Computed values

CaMgFeGa2 (P4/mmm)
functional: DFT-r2SCAN
remark: not the ground state; doubtful: it includes the strain energy of another functional's geometry
formation energy: -0.1 eV/atom

rhombohedral ZrNiO3 (R-3, rhombohedral)
functional: vdW-DF-cx
remark: doubtful: it includes the strain energy of another functional's geometry
formation energy: -2.4 eV/atom

MnFeCoNi (I-4m2)
functional: DFT (LDA)
formation energy: 0.0 eV/atom

orthorhombic AlV3 (Cmcm, orthorhombic)
functional: PET-OMAD-S (machine-learned potential)
formation energy: -0.1 eV/atom

La4Sn3 (R-3)
functional: PET-OMAD-S (machine-learned potential)
remark: doubtful: it relaxed to a cell whose proportions differ from the given one's by over 8%
formation energy: -0.8 eV/atom

orthorhombic Al4Au2PtPdSr2 (Amm2, orthorhombic)
functional: DFT-r2SCAN
formation energy: -0.8 eV/atom

trigonal RuCoIr2Si2 (P3m1, trigonal)
functional: DFT-r2SCAN
formation energy: -0.4 eV/atom

monoclinic VLiS2 (C2/m, monoclinic)
functional: optB88-vdW
remark: doubtful: it includes the strain energy of another functional's geometry
formation energy: -1.3 eV/atom

orthorhombic Bi4Ca4Sr3BaS2 (Amm2, orthorhombic)
functional: DFT-PBEsol
formation energy: -1.3 eV/atom

Fe4IrNiSi2 (P-4m2)
functional: DFT (LDA)
formation energy: -0.3 eV/atom

CuNbS3 (C2/m)
functional: DFT-PBEsol
formation energy: -0.6 eV/atom

orthorhombic La6GeBi2 (Amm2, orthorhombic)
functional: mBEEF
remark: doubtful: it includes the strain energy of another functional's geometry
formation energy: -0.8 eV/atom

cubic Ag4SbBi (F-43m, cubic)
functional: DFT-HSE06
formation energy: 0.1 eV/atom

SnIn2GeP4 (Fmm2)
functional: DFT-r2SCAN
formation energy: -0.1 eV/atom

CoNi2Li (P4/mmm)
functional: MS2
formation energy: 0.1 eV/atom

hexagonal YPo (P63/mmc, hexagonal)
functional: PET-MAD-S 1.6 (machine-learned potential)
formation energy: -1.1 eV/atom

Pt10SnPb (Pmmm)
functional: DFT-PBEsol
formation energy: -0.1 eV/atom

orthorhombic Au4Pd3Mn (Immm, orthorhombic)
functional: BEEF-vdW
remark: doubtful: it includes the strain energy of another functional's geometry
formation energy: -0.2 eV/atom

LaAg5 (F-43m)
functional: DFT-r2SCAN
formation energy: -0.2 eV/atom

monoclinic HgZnBeSe3 (Cm, monoclinic)
functional: DFT-r2SCAN
formation energy: -0.6 eV/atom

rhombohedral In4BNP4 (R3m, rhombohedral)
functional: DFT-r2SCAN
formation energy: 0.0 eV/atom

Fe3Mn2Pt4Ag3 (P2/m)
functional: DFT-HSE06
remark: doubtful: it includes the strain energy of another functional's geometry
formation energy: -0.2 eV/atom

hexagonal RuCrTi2N4 (P-6m2, hexagonal)
functional: WC
remark: doubtful: it includes the strain energy of another functional's geometry
formation energy: -0.8 eV/atom

Sc2Sb2Se3Te3 (Imm2)
functional: AM05
remark: doubtful: it includes the strain energy of another functional's geometry
formation energy: -0.6 eV/atom